a-In–Ga–Zn–O with cation ratio In:Ga:Zn = 3:2:1, O atom (bonded to 1 In, 1 Ga and 1 Zn; to 2 In, 1 Ga and 1 Zn without the defect; 2.47 Å from the defect) at interstitial H (charge -1; as a hydroxyl; nearest metals Ga at 2.5 Å, Ga at 2.6 Å, Ga at 2.6 Å, In at 2.8 Å and In at 2.8 Å)
functional: HSE06 on r2SCAN geometries
remark: such values missed their lab check; a learned potential made the glass; it may ionize in a larger cell; metals trap two of the electrons, and in HSE06 such forms are almost never as stable as charge +1; includes a lasting rearrangement of the glass
¹⁷O C_Q: 3.86 MHz

pristine Ta(110), ordered monolayer of the amine C10H6F17N (R-NH2 → RNH2*, R = 1H,1H,2H,2H-perfluorodecyl), 3.72 molecules per nm², 2 per cell
functional: BEEF-vdW on rev-vdW-DF2 geometries
remark: not checked against measurements
ΔE_rxn per molecule (vs uncoated surface + gas, negative if favourable): -1.64 eV
WF of the uncoated surface: 5.01 eV

InGaZnO4 in P2/m, Al on Ga's site next to interstitial F, with its cations ordered, net spin 1 μB at charge 0 and 0 μB at charge -1
functional: DFT-r2SCAN
remark: such barriers missed their lab check, and real ones can be far lower
classical electron capture barrier at charge 0 from the configuration coordinate diagram: 0.51 eV

MgO (magnesia), B atom occupying a Mg lattice site paired with an O monovacancy, charge 0, spin 1/2, about Cs symmetry, nucleus: O with 6 Mg at 2.05 to 2.12 Å, 4.18 Å from the atom with the most spin, mean of 2 alike
functional: DD-PBE0 on HSE06 geometries
isotropic hyperfine parameter a for ¹⁷O: -21.9 MHz
anisotropic ¹⁷O hyperfine coupling constant b (A∥ = a + 2b): -2.27 MHz
oxygen-17 quadrupole coupling constant (QCC): -0.14 MHz
Voronoi atomic spin population ρ: 0.017 electrons

Rh(CF3C(O)CC(CF3)O)(CO)2(ads) → Rh(CO)2(ads) + CF3C(O)CC(CF3)O(ads) on Rh(211)
functional: optB88-vdW//rev-vdW-DF2
remark: this method puts whole depositions too far uphill
ΔE_rxn (species adsorbed separately): 0.15 eV

the reaction CH2C(O)O* + O* → CHC(O)O* + OH* on Pt(111)
functional: RPBE//rev-vdW-DF2
barrier height from the separately adsorbed reactants: 1.03 eV

4H-silicon carbide in P63mc, Si monovacancy paired with F at an interstitial site, on the quasi-cubic site of Si, net spin 2 μB at charge -1 and 1 μB at charge -2
functional: DFT-HSE06
remark: the spin is unsure
(-/2-) defect level above the top of the valence band: 2.48 eV
(-/2-) defect level below the bottom of the conduction band: 0.66 eV

Me-amd loss from adsorbed Al(Me-amd)(CH3)2 on Al-terminated NiAl(100), giving adsorbed Al(CH3)2 and adsorbed Me-amd, Me-amd: N,N'-dimethylacetamidinate
functional: optB88-vdW//rev-vdW-DF2
remark: this method puts whole depositions too far uphill
ΔE_rxn (species adsorbed separately): 0.10 eV

vacant O site near the junction of HfSiO4 with the (001) surface of Si, 2.9 Å into the amorphous HfSiO4 from interface 2, the lower (001) face of Si against HfSiO4, at a site bonded to 3 Hf
functional: DFT-HSE06
remark: one site in one model; a metastable level; includes a wider rearrangement of the stack; the carrier is trapped on other atoms nearby; not converged with the cell's size; a lower structure may be missing; this method missed its lab check
(+2/+1) charge transition level above the Si VBM: 1.10 eV
distance of the (+2/+1) trap level below E_C of Si: 0.03 eV
(+2/+1) charge transition level above the VBM of amorphous HfSiO4: 4.36 eV
E_C − E_t (+2/+1, a-HfSiO4): 1.54 eV

amorphous InZnO_x (In/Zn = 5/1), In atom (bonded to 5 O; 3.18 Å from the defect) at an O vacancy holding one H (charge -1; as H on metal; the missing O was bonded to 3 In; nearest metals In at 1.7 Å, In at 1.9 Å, In at 2.3 Å, Zn at 3.0 Å and In at 3.8 Å)
functional: HSE06 on r2SCAN geometries
remark: such values missed their lab check, which had only other elements; a learned potential made the glass; it may ionize in a larger cell; metals trap two of the electrons, and in HSE06 such forms are almost never as stable as charge +1
¹¹⁵In quadrupolar coupling constant C_Q: 250 MHz

H/InP(110) (single adatom, bare surface)
functional: transition-state theory on rev-vdW-DF2 with r2SCAN+rVV10's prefactor
remark: the same calculation in r2SCAN+rVV10 missed its lab check on barriers
adatom hop rate per path along the easy diffusion direction at 25 °C: 8.1e-08 s⁻¹
adatom hop rate per path along the easy diffusion direction at 100 °C: 0.0010 s⁻¹
adatom hop rate per path along the easy diffusion direction at 250 °C: 48 s⁻¹
adatom hop rate per path along the easy diffusion direction at 400 °C: 20000 s⁻¹

bixbyite yttrium(III) oxide, Cl atom occupying an O lattice site, charge 0, spin 1/2, about C1 symmetry, nucleus: Y with 5 O at 2.18 to 2.44 Å and 1 Cl at 2.64 Å, with the most spin
functional: DFT-HSE06
Voronoi atomic spin population ρ: 0.269 electrons
s-projected spin magnetization within the atom's PAW sphere: 0.019 electrons
p contribution to the site's PAW-sphere spin magnetisation: 0.040 electrons
d-projected spin magnetization within the atom's PAW sphere: 0.132 electrons
f component of the site's PAW-sphere spin magnetisation: 0.004 electrons